First-principles data

compound & symmetry & case & functional & remark & isotropic ¹⁰⁵Pd hyperfine coupling a [MHz] & anisotropic hyperfine parameter b for ¹⁰⁵Pd (A∥ = a + 2b) [MHz] \\
\hline
diamond cubic silicon & Fd$\bar{3}$m & Pd on a lattice site (PdSi), charge +1, spin 1/2, about C3v symmetry, nucleus: Pd with 4 Si at 2.38 to 2.40 Å, part of the defect, 2.4 Å from the atom with the most spin & PBEsol on HSE06 geometries & transition-metal guests' couplings missed their lab check; the orbital term is left out, and may be large & -4.14 & -18.5 \\